ordered In$_{0.4}$Ga$_{0.4}$Al$_{0.2}$P in Cm
functional: HSE06@PBE
calculated width of the largest electronic gap close to E$_F$: 2.115 eV
calculated HOMO-LUMO energy gap ΔE$_{HL}$: 2.115 eV